Computed values

r2SCAN run on ordered GaP0.5Sb0.5 in P3m1, Sn_Sb defect (site 2 of 2), on 1 of 8 sublattice sites finished: calculated energy separation between the highest filled and lowest empty states = 0.000 eV
LDA run on ordered GeS0.375Se0.625 in Pm, Sb_S defect (site 2 of 3), on 1 of 6 sublattice sites finished: calculated energy separation between the highest filled and lowest empty states = 0.000 eV
optB88-vdW run on Ba5Pd2Sn in Fmmm, Cu substituting for Pd, 1 in 8 finished: calculated energy separation between the highest filled and lowest empty states = 0.000 eV
AM05 run on HfGe5N8 in R-3m, neutral N vacancy (next to 4 Ge), 28-atom cell finished: calculated energy separation between the highest filled and lowest empty states = 0.000 eV
HSE06 run on ilmenite-type ZnSnO3 in R-3, Cu substituting for Sn, 1 in 8 finished: calculated energy separation between the highest filled and lowest empty states = 0.000 eV, total spin magnetic moment of the cell = 1 μB, highest spin moment of any atom = 0.830 μB
LDA run on In4NP3 in Pmm2, neutral P-on-In antisite (next to 1 N), 32-atom cell finished: calculated energy separation between the highest filled and lowest empty states = 0.139 eV
optB88-vdW run on CsNa2Bi in Pmmn, neutral Na vacancy, 32-atom cell finished: calculated energy separation between the highest filled and lowest empty states = 0.000 eV
RS-DDH run on Zn2GeSi2O8 in C2/m, Sb_Si defect, dopant: Sb, 10% finished: calculated energy separation between the highest filled and lowest empty states = 2.605 eV, total spin magnetic moment of the cell = 1 μB, highest spin moment of any atom = 0.223 μB